aqueous conversion of [Ni(C2H7NO)2(H2O)2]²⁺ (octahedral, triplet, ligand bound by 2 alcohol OH and 2 amine N, protonated at coordinated alcohol O ×2) to [Ni(C2H7NO)2(H2O)3]²⁺ (octahedral, triplet, ligand bound by 1 alcohol OH and 2 amine N, protonated at alcohol O and coordinated alcohol O), balanced by liquid water; ligand, in any protonation state: ethanolamine; ωB97M-V/SMD//B3LYP-D4 with no outer waters (remark: not checked against measurements); standard ΔG at 25 °C 16.6 kJ/mol
aqueous conversion of [Cu(C3H6NO2)(H2O)4]⁺ (octahedral, doublet, ligand bound by 1 amine N and 1 carboxyl O) to [Cu(C3H6NO2)(H2O)2]⁺ (square planar, doublet, ligand bound by 1 amine N and 1 carboxyl O), balanced by liquid water; ligand, in any protonation state: β-alaninate; LC-ωPBE-D3(BJ)/SMD//B3LYP-D4 with no outer waters (remark: not checked against measurements); standard ΔG at 25 °C 3.8 kJ/mol
aqueous conversion of [Mn(OH)4(H2O)2]⁻ (octahedral, quintet) to [Mn(OH)4(H2O)]⁻ (square pyramidal, quintet), mass-balanced with liquid-phase water; r2SCAN-D4/SMD//B3LYP-D4 with no outer waters (remark: not checked against measurements; a structure keeps a stray imaginary mode); standard ΔG at 25 °C -10.7 kJ/mol
aqueous conversion of [Ba(H2O)9]²⁺ (capped square antiprismatic, singlet) to [Ba(H2O)8]²⁺ (square antiprismatic, singlet), mass-balanced with liquid-phase water; ωB97M-V/SMD//B3LYP-D4 with no outer waters (remark: not checked against measurements); standard ΔG at 25 °C -4.7 kJ/mol
aqueous conversion of [Ru(HO2)(OH)4(H2O)]⁻ (octahedral, triplet, ligand bound by 1 O, protonated at O) to [Ru(HO2)(OH)4]⁻ (trigonal bipyramidal, singlet, ligand bound by 1 O, protonated at O), balanced by liquid water; ligand, in any protonation state: peroxide; r2SCAN-D4/SMD//B3LYP-D4 with no outer waters (remark: not checked against measurements); standard ΔG at 25 °C 16.5 kJ/mol
aqueous conversion of [Pb(NH3)3(H2O)2]²⁺ (roughly square pyramidal, singlet) to [Pb(NH3)3(H2O)]²⁺ (seesaw, singlet), mass-balanced with liquid-phase water; ωB97M-V/SMD//B3LYP-D4 with no outer waters (remark: not checked against measurements); standard ΔG at 25 °C -5.1 kJ/mol
aqueous conversion of [Zr(C2O4)(OH)3(H2O)]⁻ (distorted octahedral, singlet, ligand bound by 2 carboxyl O) to [Zr(C2O4)(OH)3(H2O)2]⁻ (pentagonal bipyramidal, singlet, ligand bound by 2 carboxyl O), balanced by liquid water; ligand, in any protonation state: oxalate; ωB97M-V/SMD//B3LYP-D4 with no outer waters (remark: not checked against measurements); standard ΔG at 25 °C 23.9 kJ/mol
aqueous conversion of [Hf(NO3)(OH)(H2O)5]²⁺ (dodecahedral, singlet, ligand bound by 2 O) to [Hf(NO3)(OH)(H2O)4]²⁺ (pentagonal bipyramidal, singlet, ligand bound by 2 O), balanced by liquid water; ligand, in any protonation state: nitrate; LC-ωPBE-D3(BJ)/SMD//B3LYP-D4 with no outer waters (remark: not checked against measurements); standard ΔG at 25 °C -10.3 kJ/mol
aqueous conversion of [CrCl2(H2O)3] (square pyramidal, quintet) to [CrCl2(H2O)2] (square planar, quintet), mass-balanced with liquid-phase water; PBE0-D3(BJ)/SMD//B3LYP-D4 with no outer waters (remark: not checked against measurements); standard ΔG at 25 °C -0.3 kJ/mol
the aqueous conversion of [Ag(C2H3O2)(H2O)2] (T-shaped, singlet, ligand bound by 1 carboxyl O) to [Ag(C2H3O2)(H2O)] (linear, singlet, ligand bound by 1 carboxyl O), balanced by liquid water; ligand, in any protonation state: acetate; ωB97M-V/SMD//B3LYP-D4 with 12 explicit outer waters and a learned potential's vibrations (remark: not checked against measurements; unsure by about 10 kJ/mol); standard ΔG at 25 °C 3.0 kJ/mol
aqueous conversion of [Hf(C2H3O2)(OH)3(H2O)3] (capped octahedral, singlet, ligand bound by 1 carboxyl O) to [Hf(C2H3O2)(OH)3(H2O)2] (octahedral, singlet, ligand bound by 1 carboxyl O), balanced by liquid water; ligand, in any protonation state: acetate; ωB97M-V/SMD//B3LYP-D4 with 12 explicit outer waters and a learned potential's vibrations (remark: not checked against measurements; unsure by about 10 kJ/mol); standard ΔG at 25 °C 11.0 kJ/mol
the aqueous conversion of [Cr(C2H7NO)(H2O)5]³⁺ (octahedral, quartet, ligand bound by 1 alcohol O, protonated at amine N) to [Cr(C2H8NO)(OH)(H2O)4]³⁺ (octahedral, quartet, ligand bound by 1 alcohol OH, protonated at amine N and coordinated alcohol O), balanced by liquid water; ligand, in any protonation state: ethanolamine; r2SCAN-D4/SMD//B3LYP-D4 with no outer waters (remark: not checked against measurements); standard ΔG at 25 °C 4.2 kJ/mol
the aqueous conversion of [Hf(HPO4)(H2O)6]²⁺ (dodecahedral, singlet, ligand bound by 2 phosphoryl O, protonated at phosphoryl O) to [Hf(H2PO4)(OH)(H2O)4]²⁺ (pentagonal bipyramidal, singlet, ligand bound by 2 phosphoryl O, protonated at phosphoryl O ×2), balanced by liquid water; ligand, in any protonation state: phosphate; LC-ωPBE-D3(BJ)/SMD//B3LYP-D4 with no outer waters (remark: not checked against measurements); standard ΔG at 25 °C -3.2 kJ/mol
aqueous conversion of [Sn(C6H5N3)(OH)(H2O)2]⁺ (distorted seesaw, singlet, ligand bound by 1 ring N, protonated at ring N) to [Sn(C6H5N3)(OH)(H2O)]⁺ (trigonal pyramidal, singlet, ligand bound by 1 ring N, protonated at ring N), balanced by liquid water; ligand, in any protonation state: benzotriazole; PBE0-D3(BJ)/SMD//B3LYP-D4 with no outer waters (remark: not checked against measurements); standard ΔG at 25 °C -10.4 kJ/mol
aqueous conversion of [Co(OH)3(H2O)3] (octahedral, singlet) to [Co(OH)3(H2O)2] (trigonal bipyramidal, quintet), mass-balanced with liquid-phase water; r2SCAN-D4/SMD//B3LYP-D4 with no outer waters (remark: not checked against measurements); standard ΔG at 25 °C -9.1 kJ/mol
the aqueous conversion of [Ti(NH2O)(OH)3(H2O)] (roughly octahedral, singlet, ligand bound by 1 O on N and 1 amine N) to [Ti(NH2O)(OH)3(H2O)2] (pentagonal bipyramidal, singlet, ligand bound by 1 O on N and 1 amine N), balanced by liquid water; ligand, in any protonation state: hydroxylamine; ωB97M-V/SMD//B3LYP-D4 with no outer waters (remark: not checked against measurements); standard ΔG at 25 °C 18.6 kJ/mol